non-crystalline InGaZnO4, O atom (bonded to 1 In, 1 Ga and 2 Zn; 2.91 Å from the defect) at an O vacancy holding two H (charge 0; as two H on metals; the missing O was bonded to 3 In and 1 Zn; nearest metals In at 1.8 Å, Zn at 2.0 Å, In at 2.2 Å, In at 2.6 Å and Ga at 3.5 Å)
functional: r2SCAN
remark: such values missed their lab check; a learned potential made the glass; includes a lasting rearrangement of the glass
quadrupole coupling C_Q of ¹⁷O: 3.64 MHz
field-gradient asymmetry η: 0.40

SrTiO3 perovskite, (111) epitaxial film at a biaxial misfit strain of -1%, C2/c phase, pseudocubic axes chosen so that a ≤ b ≤ c
functional: r2SCAN+rVV10
remark: this method missed its lab check; functionals disagree on whether it's polar; the soft mode is very sensitive to the pseudopotentials; its symmetry isn't settled; r2SCAN+rVV10 missed a lab check of how strain shifts anatase's soft mode; omits the quantum motion that keeps real SrTiO3 non-polar
soft-mode frequency along a: 45 cm-1
soft-mode frequency along b: 45 cm-1
soft-mode frequency along c: 45 cm-1
soft-mode share of the ionic permittivity along a: 0.73
soft-mode share of the ionic permittivity along b: 0.73
soft-mode share of the ionic permittivity along c: 0.12

carbon-depositing step CCN* → CN* + C* on the (211) face of rhodium
functional: rev-vdW-DF2
remark: this method missed its lab check
activation barrier from the adsorbed reactant: 0.77 eV

Hf2Al3 (space group Fdd2), after r2SCAN structural relaxation, unit cell with c < a < b
functional: r2SCAN + SOC
ballistic conductance per area (across the (001) plane): 0.492 ×10¹⁵ S/m²
ballistic conductance per area (across the (100) plane): 0.376 ×10¹⁵ S/m²
ballistic conductance per area (across the (010) plane): 0.327 ×10¹⁵ S/m²
ballistic conductance per area (across the (110) plane): 0.354 ×10¹⁵ S/m²
ballistic conductance per area (across the (101) plane): 0.459 ×10¹⁵ S/m²
ballistic conductance per area (across the (011) plane): 0.471 ×10¹⁵ S/m²

bare m-WO3(001) surface, ordered monolayer of the thiol C8H18S (R-SH → RS* + H*, R = octyl, H* on a surface anion)
functional: BEEF-vdW on rev-vdW-DF2 geometries
remark: not checked against measurements; a small difference, which magnifies errors; at one density or more, protons moved, so the layer isn't quite the equation's product
reaction energy per added molecule (on going from 1.84 to 3.69 per nm², negative if favourable): -1.1 eV

bare NiAl(110), C atom (in CO; bonded to O, and to Ni of the surface) of reacted CO2 (split into O (on Al and Ni) and CO (on Ni)), coverage 1.08 per nm²
functional: r2SCAN ΔSCF on r2SCAN+rVV10 geometries
remark: its lab check passed, but had no case like this; other products may be lower
core-level C 1s binding energy (from the Fermi level, calibrated to one measured line): 286.17 eV

β-phase Si3N4 (0001) surface functionalized with fluorine at 6.0 atoms/nm² and NH at 6.0 groups/nm², etch step (*N)2(*NH)SiF + HF(g) + H2O(g) → (*N)2SiF2···*NH2 + H2O(g) (HF adding across the Si-N back bond (to *NH), with H2O as the proton's relay), lateral cell size: 1.50 nm²
functional: HSE06-D3(BJ)//r2SCAN+rVV10
remark: one edge is a state of the slab's back
calculated gap of the thin slab with its surface states (before the step): 5.01 eV
highest occupied level of the slab (before the step, relative to vacuum): -6.91 eV
lowest unoccupied level of the slab (before the step, relative to vacuum): -1.90 eV
calculated gap of the thin slab with its surface states (at the transition state): 5.01 eV
calculated gap of the thin slab with its surface states (after the step, with any gaseous product gone): 5.01 eV
highest occupied level of the slab (after the step, with any gaseous product gone, relative to vacuum): -7.13 eV

amorphous Si44O66 cell representing SiOₓ at x = 1.5, over 5 supercells of 110 atoms each
functional: r2SCAN on r2SCAN+rVV10 geometries
remark: the glass is a bond-switching model
calculated median gap at Γ with tail states: 3.06 eV